Simulation summary

| Formula | Symmetry | Case | Functional | Result |
|---|---|---|---|---|
| SrPdBi2 | P4/nmm | no spin | DFT (r2SCAN) | density 8.78 g/cc; E_coh 3.25 eV per atom; N(E_F) 0.546 per eV per atom |
| Ni2SiTe4 | #11 | - | r2SCAN+rVV10 | calculated E_gap 0.0 eV |
| V4ZnSi3 | #188 | - | DFT (r2SCAN) | magnetic moment per atom 0.4 Bohr magnetons per atom |
| CaFeN | P42/mmc | - | DFT (PBEsol) | density 4.12 g/cc; E_compound − E_competing phases 73 meV/atom; N(E_F) 0.63 per eV per atom |
| Nb4VN5 | #194 | - | DFT (r2SCAN) | magnetic moment per atom 0.0 Bohr magnetons per atom |
| MgVO2 (10-14) surface | #166 | - | DFT (r2SCAN) | E_surf 1.3 J m-2 |
| InAlS3 | P61 | - | hybrid DFT (HSE06) | calculated E_gap 3.4 eV |
| Hf5C4O | #12 | - | DFT (r2SCAN) | bulk modulus B_0 240 GPa |